KTlHgSnTe4 (I222), 300 K | r²SCAN+rVV10 | percentage ratio of third-order to harmonic forces under classical thermal sampling: 24 | percentage of the inverse lifetime of heat-carrying phonons due to four-phonon collisions: 23 | percentage of κ_lat carried by phonon coherences: 19